{"compound": "trigonal chromium nickel antimonide (CrNi3Sb4)", "space_group": "No. 164", "method": "r2SCAN", "shear modulus of elasticity [GPa]": 53, "tensile modulus [GPa]": 137}
{"compound": "monoclinic ZrSrSi2O7", "space_group": "No. 14", "method": "r2SCAN", "shear modulus of elasticity [GPa]": 54, "tensile modulus [GPa]": 139}
{"compound": "CaZn2", "space_group": "P63/mmc", "method": "r2SCAN", "shear modulus of elasticity [GPa]": 34, "tensile modulus [GPa]": 84}
{"compound": "NaAgCdS2", "space_group": "P2/m", "method": "r2SCAN+rVV10", "shear modulus of elasticity [GPa]": 18, "tensile modulus [GPa]": 46}